| Compound | Symmetry | Method | WGP extinction ratio at 365 nm [dB] | Transmission of the wire grid at 365 nm [%] |
|---|---|---|---|---|
| GaAlBi2 | I-42d | Meep, on r2SCAN+rVV10 | 53.1 | 58 |